Calculated properties

B2 MgLa (space group Pm-3m), (110) face, 16.8 Å film by DFT-PBE -> mean distance to the closest neighbouring atom 3.392 Å, geometric slab thickness excluding atomic radii 13.88 Å, minimum distance between any two atoms 3.345 Å
LaAsO3 (space group P21/m), (001) surface, 12.1 Å film by DFT-PBE -> mean distance to the closest neighbouring atom 1.948 Å, geometric slab thickness excluding atomic radii 10.51 Å, minimum distance between any two atoms 1.780 Å
hexagonal PtAg (space group P-6m2), (11-20) face, 5.6 Å film by DFT-PBE -> mean distance to the closest neighbouring atom 2.691 Å, geometric slab thickness excluding atomic radii 4.390 Å, minimum distance between any two atoms 2.572 Å
rhombohedral SnHfO3 (space group R-3), sheet, 2 layers by rev-vdW-DF2 -> mean distance to the closest neighbouring atom 2.102 Å, thickness between the outermost atoms 11.31 Å, average layer spacing d_avg 6.886 Å
monoclinic BaMg2N2 (space group P2/m), (110) face, 10.7 Å film by DFT-PBE -> mean distance to the closest neighbouring atom 2.180 Å, geometric slab thickness excluding atomic radii 9.415 Å, minimum distance between any two atoms 2.013 Å
beta-NaFeO2-type ZnGeN2, (010) face, 9.6 Å film by DFT-PBEsol -> mean distance to the closest neighbouring atom 1.862 Å, geometric slab thickness excluding atomic radii 8.374 Å, minimum distance between any two atoms 1.760 Å
L12 Fe3Ge, (111) face, 8.3 Å film by DFT-PBEsol -> mean distance to the closest neighbouring atom 2.497 Å, geometric slab thickness excluding atomic radii 6.651 Å, minimum distance between any two atoms 2.482 Å
SiGe3H, sheet, with F for the outermost H by DFT-PBEsol -> mean distance to the closest neighbouring atom 2.146 Å, thickness between the outermost atoms 13.99 Å, first-neighbor distance from a substitutional site to the film's host atoms 1.758 Å
tetragonal Nb5Te4 (space group I4/m), (001) face, 7.3 Å film by DFT-PBEsol -> mean distance to the closest neighbouring atom 2.752 Å, geometric slab thickness excluding atomic radii 5.931 Å, minimum distance between any two atoms 2.725 Å
Cs2LiCl3 (space group Cmcm), (110) surface, 8.4 Å film by DFT-PBE -> mean distance to the closest neighbouring atom 2.675 Å, geometric slab thickness excluding atomic radii 7.667 Å, minimum distance between any two atoms 2.276 Å
Hf3ZrSe8 (space group C2/m), sheet, 2 layers by r2SCAN+D3(BJ) -> mean distance to the closest neighbouring atom 2.666 Å, thickness between the outermost atoms 9.331 Å, average layer spacing d_avg 6.215 Å
tetragonal RuIr (space group P4/mmm), (110) face, 7.6 Å film by DFT-PBEsol -> mean distance to the closest neighbouring atom 2.583 Å, geometric slab thickness excluding atomic radii 5.541 Å, minimum distance between any two atoms 2.574 Å
tetragonal CsMnP (space group P4/nmm), (100) face, 3.8 Å film by DFT-PBEsol -> mean distance to the closest neighbouring atom 2.595 Å, geometric slab thickness excluding atomic radii 2.363 Å, minimum distance between any two atoms 2.203 Å
tetragonal LaCuSb2 (space group P4/nmm), (100) face, 6.6 Å film by DFT-PBE -> mean distance to the closest neighbouring atom 2.852 Å, geometric slab thickness excluding atomic radii 4.887 Å, minimum distance between any two atoms 2.564 Å
Mo (space group Im-3m), (111) surface, 4.6 Å film by DFT-PBE -> mean distance to the closest neighbouring atom 2.466 Å, geometric slab thickness excluding atomic radii 3.116 Å, minimum distance between any two atoms 2.404 Å
Mg3ZnO4 (space group R-3m), (11-20) surface, 4.5 Å film by DFT-PBEsol -> mean distance to the closest neighbouring atom 2.034 Å, geometric slab thickness excluding atomic radii 2.936 Å, minimum distance between any two atoms 1.981 Å